DFT results

Formula	Space group	System	Functional	Remark	Highest phonon wavenumber at q = 0 (without LO–TO splitting) [cm-1]
trigonal Ti3Sn2S5Se5	P3m1	at 4 GPa	rVV10	without LO-TO splitting	343